Calculated properties

1. Li2 Se4 Sn1 Zn1(011) surface in Pc: r²SCAN+rVV10 surface energy 0.4 J/m²
2. In3 Mg1 Pd2(310) surface in Cmcm: r²SCAN surface energy 1.0 J/m²
3. Bi1 La1 O6 Sr2(10-1) surface in P2_1/c: r²SCAN surface energy 1.0 J/m²
4. Au7 Sb1(331) surface in Fm-3m: r²SCAN surface energy 0.6 J/m²
5. B1 N2 Zr4(012) surface in Cmcm: r²SCAN surface energy 2.1 J/m²
6. Ba8 Hf1 O48 Sr8 Ti15(001) surface in I4mm: r²SCAN (remark: may be polar) surface energy 1.2 J/m²
7. Al1 Ba1 La3 Mg1 O8(111) surface in Amm2: r²SCAN surface energy 1.0 J/m²
8. Zr2CoCuSn2 in P3m1, (0001) surface: r²SCAN surface energy 1.7 J/m²
9. 2H-MoSeS(10-15) surface: r²SCAN+rVV10 (remark: may be polar) surface energy 1.1 J/m²
10. Ca23 Cr1 O32 Sn4(100) surface in P2/m: r²SCAN surface energy 0.8 J/m²
11. Ca4Hf3TiO12 in I4mm, (103) surface: r²SCAN+rVV10 (remark: perhaps lowered by a distortion) surface energy 1.4 J/m²
12. Ge1 S4 Sr2(10-1) surface in P2_1/m: r²SCAN surface energy 0.3 J/m²
13. FeSi-type ReSi(221) surface: r²SCAN surface energy 2.6 J/m²
14. C1 Gd2 N6 Si4(010) surface in P2_1/c: r²SCAN surface energy 1.7 J/m²
15. As3 Pd3 Sr2(116) surface in Immm: r²SCAN surface energy 0.8 J/m²
16. C1 Pb1 Zr2(0001) surface in P6_3/mmc: PBEsol surface energy 1.6 J/m²
17. Be1 Co2(110) surface in I4/mmm: r²SCAN surface energy 2.6 J/m²
18. O2 Sr1 Tl1(201) surface in Cmmm: r²SCAN surface energy 0.4 J/m²
19. Ca7 O38 Si1 Ta12(02-21) surface in R3: r²SCAN surface energy 0.8 J/m²
20. In1 S1 Sc2(10-14) surface in R-3m: r²SCAN surface energy 0.8 J/m²
21. UB12 in Fm-3m, (211) surface: r²SCAN surface energy 3.2 J/m²
22. Co1 Fe1 Sb2 Ti2(0001) surface in R3m: r²SCAN surface energy 1.7 J/m²
23. half-Heusler ScPtSb(111) surface: r²SCAN (remark: may be polar) surface energy 1.5 J/m²
24. Bi4 Cu3 Li1 O32 W8(100) surface in P-1: r²SCAN (remark: perhaps lowered by a distortion) surface energy 0.5 J/m²